Simulation summary

Crystal, Symmetry, Theory, Mean distance from the Y site to its 8 nearest neighbours [Å]
ordered YTa0.5Nb0.5O4, "P2, monoclinic", r²SCAN, 2.367